Sc4Ru3Cu (P4/mmm) / r²SCAN / reflectivity at 450 nm 41 % / reflectivity at 550 nm 46 % / reflectivity at 633 nm 52 % / reflectivity at 650 nm 52 %
La8CoAg2 (C2/m) / r²SCAN / average QTAIM atomic volume of La 33.6 Å3 / average QTAIM atomic volume of Co 25.1 Å3 / average QTAIM atomic volume of Ag 33.8 Å3
FeSn₂F₆ (P1̄, No. 2) / r²SCAN+U+rVV10 / G-modulus 17.0 GPa / Young's modulus 43.0 GPa / ν 0.27 / density 5.16 g cm⁻³ / B 25.8 GPa / universal elastic anisotropy (AU) 1.4
K₂Mn(SO₄)₂·4H₂O (P1̄, No. 2) / r²SCAN+U / net magnetic moment μ 0.2 μ_B/atom
Sc₅Pd₄Pt (P4/mmm, No. 123) / r²SCAN / L* value 72 / CIE a* 6 / colour coordinate b* 30 / CIELAB chroma 30
C₅H₈O₇P₂S₂ (C2/c, No. 15) / r²SCAN+rVV10 / electron occupation of the 2p subshell per carbon atom 2.7 / occupied C 2p band centre relative to the VBM -5.63 eV / electron occupation of the 1s subshell per hydrogen atom 0.5 / occupied H 1s band centre relative to the VBM -7.18 eV / electron occupation of the 3p subshell per phosphorus atom 1.3 / occupied P 3p band centre relative to the VBM -7.05 eV
SrMnGe (P4/nmm) / r²SCAN / bulk modulus 47 GPa
CaZn₂(PO₄)₂ (calcium zinc phosphate) (P1̄, No. 2) / r²SCAN / single-crystal elastic constant C11 122 GPa / single-crystal elastic constant C12 55.2 GPa / single-crystal elastic constant C13 42.0 GPa / single-crystal elastic constant C22 107 GPa / single-crystal elastic constant C23 50.0 GPa / single-crystal elastic constant C33 104 GPa